First-principles data

| Compound | Symmetry | System | Theory | Remark | Photon energy of vertical emission on hole capture at charge +2, if radiative [eV] | Franck-Condon photoionization energy for hole release from charge +3 [eV] |
|---|---|---|---|---|---|---|
| rutile TiO2 | P42/mnm, no. 136 | Re-on-Ti substitution (Re_Ti), net spin 0 μB at charge +3 and 1 μB at charge +2 | HSE06 hybrid DFT | depends on the cell's size; the host also self-traps holes; such energies were too low in their lab check | 0.89 | 2.87 |